crystal	method	me* [m_0]
β-potassium bismuth sulfide	PBE	0.25